DFT results

Mg2ZnO3 (C2/m), (001) facet, film thickness 11.3 Å by vdW-DF-C09 (remark: doubtful: it includes the strain energy of another functional's geometry) -> surface energy 1.88 J/m²